Calculated properties

Task: estimate the DFT (r2SCAN) result for cubic ScNi<sub>3</sub>C [Pm-3m, no. 221].
Answer: interband ε<sub>2</sub> at 3 eV 14 and interband ε<sub>2</sub> at 5 eV 6.9

Q: What does DFT (r2SCAN) give for hexagonal Zr<sub>3</sub>Ru<sub>3</sub>SiP<sub>2</sub> [P-62m, no. 189]?
A: The interband ε<sub>2</sub> at 3 eV is 21 and the interband ε<sub>2</sub> at 5 eV is 9.9.

Q: What does DFT (r2SCAN) give for tetragonal Ca<sub>5</sub>PtAu<sub>4</sub> [P4/mmm, no. 123]?
A: The interband ε<sub>2</sub> at 3 eV is 5.2 and the interband ε<sub>2</sub> at 5 eV is 4.9.

Q: What does DFT (r2SCAN) give for hexagonal Ca<sub>3</sub>Au<sub>2</sub>In<sub>3</sub> [P-62m, no. 189]?
A: The interband ε<sub>2</sub> at 3 eV is 5.7 and the interband ε<sub>2</sub> at 5 eV is 3.7.

Task: estimate the DFT (r2SCAN) result for La2PdN [Cmcm].
Answer: interband ε<sub>2</sub> at 0.5 eV 34, interband ε<sub>2</sub> at 0.75 eV 20, interband ε<sub>2</sub> at 1 eV 15, interband ε<sub>2</sub> at 1.25 eV 14, interband ε<sub>2</sub> at 1.5 eV 13 and interband ε<sub>2</sub> at 2 eV 12

Q: What does DFT (r2SCAN) give for orthorhombic Pd<sub>2</sub>RhSi [Fmmm, no. 69]?
A: The interband ε<sub>2</sub> at 0.5 eV is 65, the interband ε<sub>2</sub> at 0.75 eV is 42, the interband ε<sub>2</sub> at 1 eV is 36, the interband ε<sub>2</sub> at 1.25 eV is 33, the interband ε<sub>2</sub> at 1.5 eV is 33 and the interband ε<sub>2</sub> at 2 eV is 27.

Q: What does DFT (r2SCAN) give for hexagonal Ta<sub>2</sub>Fe<sub>3</sub>Sn [P6<sub>3</sub>/mmc, no. 194]?
A: The interband ε<sub>2</sub> at 0.5 eV is 72, the interband ε<sub>2</sub> at 0.75 eV is 60, the interband ε<sub>2</sub> at 1 eV is 48, the interband ε<sub>2</sub> at 1.25 eV is 34, the interband ε<sub>2</sub> at 1.5 eV is 29 and the interband ε<sub>2</sub> at 2 eV is 21.

Q: What does DFT (r2SCAN) give for tetragonal Ba<sub>3</sub>Au<sub>2</sub>In [P4/mmm, no. 123]?
A: The interband ε<sub>2</sub> at 0.5 eV is 64, the interband ε<sub>2</sub> at 0.75 eV is 38, the interband ε<sub>2</sub> at 1 eV is 21, the interband ε<sub>2</sub> at 1.25 eV is 16, the interband ε<sub>2</sub> at 1.5 eV is 13 and the interband ε<sub>2</sub> at 2 eV is 8.3.

Task: estimate the DFT (r2SCAN) result for tetragonal SrCa<sub>2</sub> [P4/nmm, no. 129].
Answer: interband ε<sub>2</sub> at 0.5 eV 52, interband ε<sub>2</sub> at 0.75 eV 28, interband ε<sub>2</sub> at 1 eV 20, interband ε<sub>2</sub> at 1.25 eV 12, interband ε<sub>2</sub> at 1.5 eV 8.3 and interband ε<sub>2</sub> at 2 eV 4.5

Q: What does r2SCAN+rVV10 give for hexagonal Rb<sub>3</sub>AuPo [P6<sub>3</sub>/m, no. 176]?
A: The interband ε<sub>2</sub> at 3 eV is 3.3 and the interband ε<sub>2</sub> at 5 eV is 5.7.

Task: estimate the DFT (r2SCAN) result for Sc4ZrP5 [Immm].
Answer: interband ε<sub>2</sub> at 0.5 eV 23, interband ε<sub>2</sub> at 0.75 eV 9.3, interband ε<sub>2</sub> at 1 eV 8.5, interband ε<sub>2</sub> at 1.25 eV 9.3, interband ε<sub>2</sub> at 1.5 eV 9.7 and interband ε<sub>2</sub> at 2 eV 12

Task: estimate the r2SCAN+rVV10 result for orthorhombic Ba<sub>3</sub>Pd<sub>2</sub>Sb<sub>3</sub> [Cmcm, no. 63].
Answer: interband ε<sub>2</sub> at 3 eV 11 and interband ε<sub>2</sub> at 5 eV 6.4

Task: estimate the DFT (r2SCAN) result for hexagonal Sc<sub>6</sub>RuBi<sub>2</sub> [P-62m, no. 189].
Answer: interband ε<sub>2</sub> at 0.5 eV 47, interband ε<sub>2</sub> at 0.75 eV 40, interband ε<sub>2</sub> at 1 eV 32, interband ε<sub>2</sub> at 1.25 eV 25, interband ε<sub>2</sub> at 1.5 eV 18 and interband ε<sub>2</sub> at 2 eV 10

Task: estimate the DFT (r2SCAN) result for hexagonal La<sub>3</sub>Pd<sub>13</sub>B<sub>2</sub> [P6/mmm, no. 191].
Answer: interband ε<sub>2</sub> at 3 eV 12 and interband ε<sub>2</sub> at 5 eV 7.4

Task: estimate the r2SCAN+rVV10 result for monoclinic Ca<sub>5</sub>Ag<sub>2</sub>Bi<sub>5</sub> [C2/m, no. 12].
Answer: interband ε<sub>2</sub> at 3 eV 14 and interband ε<sub>2</sub> at 5 eV 6.2

Task: estimate the DFT (r2SCAN) result for cubic Sc<sub>6</sub>Ni<sub>13</sub>Ga<sub>4</sub> [Im-3m, no. 229].
Answer: interband ε<sub>2</sub> at 0.5 eV 77, interband ε<sub>2</sub> at 0.75 eV 64, interband ε<sub>2</sub> at 1 eV 43, interband ε<sub>2</sub> at 1.25 eV 27, interband ε<sub>2</sub> at 1.5 eV 35 and interband ε<sub>2</sub> at 2 eV 23

Task: estimate the DFT (r2SCAN) result for tetragonal NiGaAl<sub>4</sub> [I4<sub>1</sub>/amd, no. 141].
Answer: interband ε<sub>2</sub> at 3 eV 32 and interband ε<sub>2</sub> at 5 eV 7.3

Q: What does DFT (r2SCAN) give for MgTiCu2 [Fm-3m]?
A: The interband ε<sub>2</sub> at 3 eV is 7.7 and the interband ε<sub>2</sub> at 5 eV is 7.0.

Q: What does DFT (r2SCAN) give for monoclinic Sr<sub>3</sub>Ni<sub>2</sub>Ge<sub>4</sub> [C2/m, no. 12]?
A: The interband ε<sub>2</sub> at 0.5 eV is 44, the interband ε<sub>2</sub> at 0.75 eV is 21, the interband ε<sub>2</sub> at 1 eV is 14, the interband ε<sub>2</sub> at 1.25 eV is 13, the interband ε<sub>2</sub> at 1.5 eV is 9.8 and the interband ε<sub>2</sub> at 2 eV is 9.7.

Task: estimate the r2SCAN+U result for Ba2TiNbO6 [Fm-3m].
Answer: interband ε<sub>2</sub> at 3 eV 0.11 and interband ε<sub>2</sub> at 5 eV 5.4

Task: estimate the DFT (r2SCAN) result for tetragonal CaCu<sub>2</sub>Ga<sub>2</sub> [P4/nmm, no. 129].
Answer: interband ε<sub>2</sub> at 3 eV 4.6 and interband ε<sub>2</sub> at 5 eV 6.4

Q: What does DFT (r2SCAN) give for CaIrCuSi2 [I-4m2]?
A: The interband ε<sub>2</sub> at 3 eV is 7.4 and the interband ε<sub>2</sub> at 5 eV is 6.6.

Q: What does DFT (r2SCAN) give for cubic YRuAl<sub>3</sub> [Pm-3m, no. 221]?
A: The interband ε<sub>2</sub> at 3 eV is 13 and the interband ε<sub>2</sub> at 5 eV is 12.

Q: What does DFT (r2SCAN) give for tetragonal Ca<sub>2</sub>AgAu<sub>4</sub>Si<sub>3</sub> [P-4m2, no. 115]?
A: The interband ε<sub>2</sub> at 3 eV is 9.7 and the interband ε<sub>2</sub> at 5 eV is 5.6.

Q: What does DFT (r2SCAN) give for tetragonal Mg<sub>2</sub>Ga<sub>3</sub> [P4/mbm, no. 127]?
A: The interband ε<sub>2</sub> at 3 eV is 9.4 and the interband ε<sub>2</sub> at 5 eV is 3.3.

Q: What does DFT (r2SCAN) give for trigonal ordered ScPt<sub>2</sub>In<sub>0.5</sub>Al<sub>0.5</sub> [P-3m1, no. 164]?
A: The interband ε<sub>2</sub> at 0.5 eV is 70, the interband ε<sub>2</sub> at 0.75 eV is 49, the interband ε<sub>2</sub> at 1 eV is 29, the interband ε<sub>2</sub> at 1.25 eV is 16, the interband ε<sub>2</sub> at 1.5 eV is 13 and the interband ε<sub>2</sub> at 2 eV is 13.

Task: estimate the DFT (r2SCAN) result for monoclinic BaCu<sub>3</sub>Si<sub>2</sub> [C2/m, no. 12].
Answer: interband ε<sub>2</sub> at 3 eV 11 and interband ε<sub>2</sub> at 5 eV 7.2

Q: What does DFT (r2SCAN) give for monoclinic Na<sub>2</sub>Cu<sub>2</sub>ZrSe<sub>4</sub> [C2/m, no. 12]?
A: The interband ε<sub>2</sub> at 0.5 eV is 1.0, the interband ε<sub>2</sub> at 0.75 eV is 0.57, the interband ε<sub>2</sub> at 1 eV is 1.5, the interband ε<sub>2</sub> at 1.25 eV is 1.6, the interband ε<sub>2</sub> at 1.5 eV is 3.2 and the interband ε<sub>2</sub> at 2 eV is 9.4.

Q: What does DFT (r2SCAN) give for hexagonal Ti<sub>5</sub>Ge<sub>3</sub>C [P6<sub>3</sub>/mcm, no. 193]?
A: The interband ε<sub>2</sub> at 0.5 eV is 54, the interband ε<sub>2</sub> at 0.75 eV is 28, the interband ε<sub>2</sub> at 1 eV is 23, the interband ε<sub>2</sub> at 1.25 eV is 22, the interband ε<sub>2</sub> at 1.5 eV is 24 and the interband ε<sub>2</sub> at 2 eV is 22.

Task: estimate the DFT (r2SCAN) result for monoclinic SrAu<sub>2</sub>Sn<sub>3</sub> [C2/m, no. 12].
Answer: interband ε<sub>2</sub> at 3 eV 14 and interband ε<sub>2</sub> at 5 eV 4.8

Q: What does DFT (r2SCAN) give for orthorhombic HfZrZn<sub>2</sub>Ga [Amm2, no. 38]?
A: The interband ε<sub>2</sub> at 0.5 eV is 46, the interband ε<sub>2</sub> at 0.75 eV is 41, the interband ε<sub>2</sub> at 1 eV is 38, the interband ε<sub>2</sub> at 1.25 eV is 29, the interband ε<sub>2</sub> at 1.5 eV is 21 and the interband ε<sub>2</sub> at 2 eV is 20.

Task: estimate the DFT (r2SCAN) result for rhombohedral Ni<sub>2</sub>AuSi<sub>4</sub> [R-3m, no. 166].
Answer: interband ε<sub>2</sub> at 0.5 eV 13, interband ε<sub>2</sub> at 0.75 eV 13, interband ε<sub>2</sub> at 1 eV 16, interband ε<sub>2</sub> at 1.25 eV 14, interband ε<sub>2</sub> at 1.5 eV 14 and interband ε<sub>2</sub> at 2 eV 17